r²SCAN predicts that MnAu8In2 in Immm, orthorhombic has a stiffness matrix element C11 of 131 GPa, a stiffness matrix element C12 of 114 GPa, a stiffness matrix element C13 of 105 GPa, a stiffness matrix element C22 of 144 GPa, a stiffness matrix element C23 of 116 GPa and a stiffness matrix element C33 of 136 GPa.
r²SCAN gives Y2NiIrSi4 in Amm2 a stiffness matrix element C11 of 194 GPa, a stiffness matrix element C12 of 85.9 GPa, a stiffness matrix element C13 of 134 GPa, a stiffness matrix element C22 of 183 GPa, a stiffness matrix element C23 of 95.0 GPa and a stiffness matrix element C33 of 216 GPa.